DFT results

* amorphous InGaZnO4 with a low mass density of 5.24 g cm⁻³, O atom (bonded to 1 In and 3 Zn; 3.32 Å from the defect) at interstitial H (charge -1; as H on metal; nearest metals Zn at 1.8 Å, In at 1.9 Å, In at 2.8 Å, Ga at 2.8 Å and In at 3.1 Å): r²SCAN (remark: not checked against measurements; a learned potential made the glass; usually not the lowest form at this charge; without the cell's charged background, about 0.2 eV higher per unit of positive charge; with the core hole its sign may differ) initial-state contribution to the O 1s binding energy shift from the average over O atoms in the defect-free film -0.10 eV, initial-state contribution to the O 1s binding energy shift, referenced to the same atom with no defect present 0.13 eV